{"compound": "ludlamite (H8Fe3P2O12)", "method": "r2SCAN", "lowest optical phonon at the zone centre (negative if imaginary) [cm⁻¹]": 77.53}
{"compound": "BaPdF5", "space_group": "Immm", "system": "+1% biaxial strain in the (001) plane, other dimensions held", "method": "r2SCAN", "mean distance to the nearest neighbour [Å]": 2.071, "shortest distance from Ba to its first shell of neighbours [Å]": 2.529, "longest distance from Ba to its first shell of neighbours [Å]": 2.633}
{"compound": "BaB2O4", "space_group": "R3c", "system": "-2% uniaxial strain along [0001]", "method": "PBEsol", "energy relative to the unstrained cell [meV/atom]": 0.802, "uniaxial stress, positive in tension [GPa]": -0.976}
{"compound": "PbZn2SeTe2", "space_group": "P3m1", "method": "HSE06", "theoretical band gap [eV]": 1.12}